Computed values

r2SCAN ΔSCF on r2SCAN+rVV10 geometries run on adsorbate-free Ta(110), surface Ta atom (bonded to 10 Ta, and to O and Ru of the adsorbate; 0.1 Å above the adsorbate-free surface's top heavy atom) beside reacted RuO4 (split into ORu (on Ta) and 3 × O (on Ta)), adsorbed at a surface density of 0.81 × 10¹⁴ per cm² (remark: its lab check passed, but had no case like this; other products may be lower) finished: Ta 4f7/2 core-level binding energy relative to E_F (calibrated against one experimental peak) = 22.46 eV, Ta 4f7/2 chemical shift referenced to the substrate's own Ta 4f7/2 line = 0.89 eV, initial-state part of BE(Ta 4f7/2) − BE(substrate Ta 4f7/2) = 0.90 eV, final-state relaxation term in BE(Ta 4f7/2) − BE(substrate Ta 4f7/2) = -0.01 eV
PBEsol ΔSCF on r2SCAN+rVV10 geometries run on TaN(100) (cubic, clean, distorted), surface Ta atom (bonded to 5 N, and to S of the adsorbate; 0.7 Å below the adsorbate-free surface's top heavy atom) beside intact adsorbed thiophene, adsorbed at a surface density of 0.65 × 10¹⁴ per cm² (remark: its lab check passed, but had no case like this; the thin slab distorts; the surface is metastable, as it has a lower form; the slab is probably too thin, so it may be 0.4 eV off; its calibration, in a metal, may not carry over) finished: Ta 4f7/2 core-level binding energy relative to E_F (calibrated against one experimental peak) = 23.71 eV